Computed values

formula  symmetry  method  result  observed
CaMgU2O8  C2/m  DFT (r2SCAN)  bulk modulus 123 GPa  -
BeCoSi  I4mm, tetragonal  DFT (r2SCAN)  largest atomic moment 0.65 μB; magnetisation 0.00 T; size of the spin polarisation at Fermi level 0.0 %; lead of parallel spins over the best other order -10 meV per magnetic atom  -
Li4Br3Cl  Pm, monoclinic  r²SCANh  energy of formation -1.9 eV per atom  -
Sn3Fe5  Cmcm, orthorhombic  DFT-PBE  density 8.51 g/cm³; energy above competing phases 62 meV/atom; cohesive energy 4.20 eV/atom; states at Fermi level 0.61 per eV per atom  -
Na3AlH4I2  Cmc21  DFT-PBE  net moment 0.0 μB per atom  -
antiperovskite SnLa3C  -  derived from VASP (BEEF-vdW) and from the RPA on formation and cohesion (on PBEsol's orbitals)  excess of the RPA's formation energy over the functional's -0.02 eV per atom  -
Mn2C  P-31m, trigonal  DFT (r2SCAN)  energy of formation 0.0 eV per atom  -
Mn2ZnBa3O6  C2, monoclinic  DFT (r2SCAN)  volume 17 Å³ per atom  -
Sn2Ni4La  I4/mcm, tetragonal  DFT (r2SCAN)  net moment 0.0 μB per atom  -
Pd3CrS4  P42/m  DFT (r2SCAN)  largest atomic moment 3.26 μB; magnetisation 0.00 T; lead of parallel spins over the best other order -118 meV per magnetic atom  -
U2O2Te  P-3m1, trigonal  DFT (r2SCAN)  net moment 0.0 μB per atom  -
Li4CaO3  R-3m  DFT (r2SCAN)  density 2.53 g/cm³; energy above competing phases 18 meV/atom; cohesive energy 4.39 eV/atom  -
U2CS  C2/m, monoclinic  DFT (r2SCAN)  largest atomic moment 1.82 μB; magnetisation 0.00 T; size of the spin polarisation at Fermi level 0.0 %; lead of parallel spins over the best other order -41 meV per magnetic atom  -
half-Heusler LiMgBi  F-43m  HSEsol  computed band gap 0.8 eV  band gap 0.4 eV (antifluorite type)
low quartz (SiO2)  -  diffusion Monte Carlo on cohesion (with LDA's fixed nodes)  cohesive energy by diffusion Monte Carlo 6.54 eV per atom  cohesive energy 1851 kJ/mol (quartz, 0 K)
ScH6B  Pban, orthorhombic  DFT-PBE  volume 7 Å³ per atom  -
LaPdHTe  P3m1  DFT-PBE  density 7.59 g/cm³; energy above competing phases -56 meV/atom; cohesive energy 4.15 eV/atom  -
Cr2CdSe4 spinel  -  DFT (r2SCAN)  lead of parallel spins with both orders on one structure 22.4 meV per magnetic atom; change of the lead of parallel spins for each 1% more volume 0.23 meV per magnetic atom; excess volume of parallel spins over the opposed order 0.06 %; size of the moments with parallel spins over that in the opposed order 1.01  -
Mo3FeLiRb2O12  Pnma, orthorhombic  r²SCAN+U  energy of formation -2.1 eV per atom  -
Mo9H11  R-3m  DFT (r2SCAN)  bulk modulus 258 GPa  -
Mn4Li3NaF20  I4_1/a, tetragonal  r²SCAN+rVV10  density 3.26 g/cm³; energy above competing phases 32 meV/atom; cohesive energy 4.15 eV/atom  -
BaTe2  I4/mcm, tetragonal  PBEsol, on the structure from r²SCAN+rVV10  electronic permittivity in PBEsol 8.93  -
In3Au2CuSc3  P-62m, hexagonal  DFT (r2SCAN)  shear modulus 57 GPa; Young's modulus 145 GPa  -
Cd6Pt3Gd  P-6m2, hexagonal  a learned potential, which relaxed it where DFT didn't  volume, as a learned potential alone relaxes it 20.33 Å³ per atom; formation energy, as a learned potential alone relaxes it -0.382 eV per atom; energy above rivals, as a learned potential alone relaxes it 83 meV per atom  -
wurtzite-stannite HgCu2SiS4  -  DFT (r2SCAN)  density 5.23 g/cm³; energy above competing phases -2 meV/atom; cohesive energy 3.59 eV/atom  density 5.2271 g/cm³ (orthorhombic, X-ray density)
Mo3MgSc2  P6_3/mmc, hexagonal  DFT-PBE  net moment 0.0 μB per atom  -
FeMnCsTe3  C2/m, monoclinic  r²SCAN+rVV10  volume 34 Å³ per atom  -
AuNb3H2  Ama2, orthorhombic  DFT (r2SCAN)  net moment 0.0 μB per atom  -
Al2TlAsO6  P312, trigonal  DFT (r2SCAN)  energy of formation -2.2 eV per atom  -
Sn2IrTi2Li  I-42d, tetragonal  DFT (r2SCAN)  energy of formation -0.4 eV per atom  -
Cs2CoSiO5  Aem2  DFT (r2SCAN)  density 4.01 g/cm³; energy above competing phases 97 meV/atom; cohesive energy 4.76 eV/atom  -
Os4V3Li  Im-3m, cubic  DFT (r2SCAN)  net moment 0.0 μB per atom  -